First-principles data

1. amorphous In-Zn-O with In:Zn = 1:5, O atom (bonded to 4 Zn; 2.59 Å from the defect) at interstitial H (charge -1; as a hydroxyl; nearest metals Zn at 2.4 Å, Zn at 2.4 Å, Zn at 2.6 Å, Zn at 2.8 Å and Zn at 2.9 Å): r2SCAN (remark: such values missed their lab check; a learned potential made the glass; it may ionize in a larger cell; metals trap two of the electrons, and in HSE06 such forms are almost never as stable as charge +1; includes a lasting rearrangement of the glass) ¹⁷O quadrupole coupling constant (C_Q) 2.77 MHz, electric field gradient asymmetry parameter 0.31
2. amorphous multicomponent oxide with In, Ga and Zn cations in a mole ratio of 5:1:3, O atom (neighbours Zn at 1.99 Å (which has 4 O), In at 2.18 Å (6 O), In at 2.20 Å (5 O), In at 2.20 Å (5 O); 2.79 Å from the defect) at an O vacancy holding one H (charge +1; as H on metal; the missing O was bonded to 3 In and 1 Zn; nearest metals Zn at 1.8 Å, In at 2.2 Å, In at 2.3 Å, In at 2.5 Å and In at 3.6 Å): LAK on r²SCAN geometries (remark: such values missed their lab check; a learned potential made the glass; the sign means little, as η is near 1) ¹⁷O quadrupole coupling constant (C_Q) -1.37 MHz, electric field gradient asymmetry parameter 0.93
3. amorphous In-Zn-O with In:Zn = 1:2, O atom (bonded to 1 In and 3 Zn; 3.52 Å from the defect) at interstitial H (charge -1; as H on metal; nearest metals In at 1.9 Å, In at 1.9 Å, In at 3.1 Å, Zn at 3.1 Å and Zn at 3.2 Å): r2SCAN (remark: such values missed their lab check; a learned potential made the glass; usually not the lowest form at this charge) ¹⁷O quadrupole coupling constant (C_Q) -1.49 MHz, electric field gradient asymmetry parameter 0.52
4. InGaZnO$_{4}$ with an amorphous structure, O atom (bonded to 1 In, 1 Ga and 2 Zn; to 1 In, 1 Ga and 1 Zn without the defect; 3.08 Å from the defect) at an O vacancy holding two H (charge 0; as two H on metals; the missing O was bonded to 1 Ga and 2 Zn; nearest metals Zn at 1.5 Å, Zn at 2.7 Å, Zn at 2.8 Å, Zn at 3.5 Å and Ga at 3.5 Å): LAK on r²SCAN geometries (remark: such values missed their lab check; a learned potential made the glass; the structure isn't a minimum in HSE06; includes a lasting rearrangement of the glass; the sign means little, as η is near 1) ¹⁷O quadrupole coupling constant (C_Q) 2.81 MHz
5. amorphous In-Ga-Zn oxide (In:Ga:Zn = 2:3:1), O atom (bonded to 1 In and 2 Ga; 3.88 Å from the defect) at an O vacancy holding one H (charge +1; as H on metal; the missing O was bonded to 1 In and 2 Ga; nearest metals Ga at 1.8 Å, In at 2.2 Å, Ga at 2.9 Å, Ga at 3.4 Å and Ga at 3.6 Å): r2SCAN (remark: such values missed their lab check; a learned potential made the glass; includes a lasting rearrangement of the glass) ¹⁷O quadrupole coupling constant (C_Q) 4.91 MHz, electric field gradient asymmetry parameter 0.76
6. amorphous In-Ga-O with In:Ga = 1:1, O atom (bonded to 2 In and 1 Ga; 2.93 Å from the defect) at an O vacancy (charge 0; the missing O was bonded to 3 In and 1 Ga; nearest metals Ga at 1.7 Å, In at 2.0 Å, In at 2.5 Å, In at 2.7 Å and In at 3.2 Å): HSE06 on r²SCAN geometries (remark: such values missed their lab check; a learned potential made the glass; it may ionize in a larger cell) ¹⁷O quadrupole coupling constant (C_Q) 5.59 MHz
7. amorphous In-Ga-Zn oxide (In:Ga:Zn = 2:2:1), O atom (bonded to 3 In and 1 Zn at 2.04 to 2.43 Å), defect-free, quenched sample 6: r2SCAN (remark: such values missed their lab check; a learned potential made the glass) ¹⁷O quadrupole coupling constant (C_Q) 3.86 MHz, electric field gradient asymmetry parameter 0.75
8. amorphous In-Ga-O with In:Ga = 1:5, O atom (bonded to 1 In and 2 Ga; 2.56 Å from the defect) at an O vacancy holding one H (charge +1; as H on metal; the missing O was bonded to 1 In and 3 Ga; nearest metals Ga at 2.0 Å, In at 2.3 Å, Ga at 2.4 Å, Ga at 2.9 Å and In at 3.6 Å): HSE06 on r²SCAN geometries (remark: such values missed their lab check; a learned potential made the glass) ¹⁷O quadrupole coupling constant (C_Q) 5.49 MHz
9. amorphous multicomponent oxide with In, Ga and Zn cations in a mole ratio of 2:1:1, O atom (bonded to 1 In and 2 Ga; 3.25 Å from the defect) at an O vacancy (charge 0; the missing O was bonded to 2 In and 1 Ga; nearest metals Ga at 1.6 Å, In at 1.7 Å, In at 2.2 Å, Zn at 3.8 Å and In at 3.9 Å): LAK on r²SCAN geometries (remark: such values missed their lab check; a learned potential made the glass) ¹⁷O quadrupole coupling constant (C_Q) 4.22 MHz
10. amorphous In-Ga-O with In:Ga = 3:1, O atom (bonded to 4 In; 2.70 Å from the defect) at an O vacancy holding two H (charge +2; as one H on metal and a hydroxyl; the missing O was bonded to 1 In and 2 Ga; nearest metals In at 1.8 Å, Ga at 1.8 Å, Ga at 2.7 Å, Ga at 2.9 Å and Ga at 3.5 Å): r2SCAN (remark: such values missed their lab check; a learned potential made the glass) ¹⁷O quadrupole coupling constant (C_Q) 1.46 MHz, electric field gradient asymmetry parameter 0.59
11. amorphous multicomponent oxide with In, Ga and Zn cations in a mole ratio of 3:1:1, O atom (bonded to 3 In; 2.69 Å from the defect) at an O vacancy (charge 0; the missing O was bonded to 2 In, 1 Ga and 1 Zn; nearest metals In at 1.4 Å, Ga at 1.7 Å, Zn at 2.5 Å, In at 2.5 Å and In at 3.7 Å): r2SCAN (remark: such values missed their lab check; a learned potential made the glass) ¹⁷O quadrupole coupling constant (C_Q) 5.63 MHz, electric field gradient asymmetry parameter 0.77
12. amorphous In-Ga-Zn oxide (In:Ga:Zn = 1:3:6), O atom (bonded to 1 In and 3 Zn; 3.92 Å from the defect) at interstitial H (charge +1; as a hydroxyl; nearest metals Zn at 2.5 Å, Zn at 2.5 Å, In at 2.7 Å, Ga at 2.9 Å and Zn at 3.0 Å): HSE06 on r²SCAN geometries (remark: such values missed their lab check; a learned potential made the glass; the structure isn't a minimum in HSE06) ¹⁷O quadrupole coupling constant (C_Q) 2.74 MHz
13. amorphous In-Ga oxide (In:Ga = 2:1), O atom (bonded to 1 In and 2 Ga; to 2 In and 2 Ga without the defect; 3.82 Å from the defect) at an O vacancy holding two H (charge +2; as one H on metal and a hydroxyl; the missing O was bonded to 4 In; nearest metals In at 2.1 Å, In at 2.2 Å, In at 2.3 Å, In at 2.6 Å and In at 3.6 Å): LAK on r²SCAN geometries (remark: such values missed their lab check; a learned potential made the glass) ¹⁷O quadrupole coupling constant (C_Q) 4.58 MHz
14. amorphous In-Ga-Zn oxide (In:Ga:Zn = 2:1:2), O atom (bonded to 1 In and 2 Zn; to 2 In and 1 Zn without the defect; 3.25 Å from the defect) at an O vacancy holding one H (charge -1; as H on metal; the missing O was bonded to 1 In, 1 Ga and 2 Zn; nearest metals Ga at 1.5 Å, In at 1.9 Å, Zn at 2.2 Å, In at 3.0 Å and In at 3.6 Å): r2SCAN (remark: such values missed their lab check; a learned potential made the glass; metals trap two of the electrons, and in HSE06 such forms are almost never as stable as charge +1) ¹⁷O quadrupole coupling constant (C_Q) -2.34 MHz, electric field gradient asymmetry parameter 0.72
15. amorphous Ga-Zn-O with Ga:Zn = 1:1, O atom (bonded to 1 Ga and 2 Zn; 3.14 Å from the defect) at an O vacancy holding two H (charge 0; as two H on metals; the missing O was bonded to 2 Ga and 2 Zn; nearest metals Ga at 1.9 Å, Zn at 2.3 Å, Zn at 2.7 Å, Zn at 3.0 Å and Ga at 3.0 Å): r2SCAN (remark: such values missed their lab check; a learned potential made the glass) ¹⁷O quadrupole coupling constant (C_Q) 4.03 MHz, electric field gradient asymmetry parameter 0.39
16. amorphous multicomponent oxide with In, Ga and Zn cations in a mole ratio of 1:4:1, O atom (bonded to 4 Ga; 3.18 Å from the defect) at an O vacancy holding one H (charge +1; as H on metal; the missing O was bonded to 3 Ga; nearest metals Ga at 1.8 Å, Ga at 2.0 Å, Ga at 2.2 Å, Ga at 3.1 Å and Zn at 3.1 Å): HSE06 on r²SCAN geometries (remark: such values missed their lab check; a learned potential made the glass) ¹⁷O quadrupole coupling constant (C_Q) -3.11 MHz